First-principles data

Formula; Space group; Theory; Electrical resistivity at 300 K [μΩ·cm]
In3Se2; R-3m; PBEsol; 35